Calculated properties

| Compound | Symmetry | Theory | Remark | ΔH_mix relative to CdTe (F-43m) and ZnTe (F-43m) [meV atom⁻¹] |
|---|---|---|---|---|
| Zn3CdTe4 | P-43m | AM05 | doubtful: it includes the strain energy of another functional's geometry | 10.41 |